* gaseous In(OMe)2, name: dimethoxoindium: ωB97M-V//ωB97X-D3(BJ) In 5s component of the MO emptied upon vertical ionization 40 %, O 2p component of the MO emptied upon vertical ionization 34 %, In 5p component of the MO emptied upon vertical ionization 15 %, proportion of the orbital vacated on vertical ionisation lying outside the occupied shells of the free atoms 5 %, √⟨r²⟩ of the orbital emptied upon vertical ionization 2.0 Å
* gaseous InCl(NH3), name: amminechloroindium: ωB97M-V//ωB97X-D3(BJ) In 5s component of the MO emptied upon vertical ionization 49 %, Cl 3p component of the MO emptied upon vertical ionization 29 %, In 5p component of the MO emptied upon vertical ionization 12 %, N 2p component of the MO emptied upon vertical ionization 6 %, √⟨r²⟩ of the orbital emptied upon vertical ionization 2.1 Å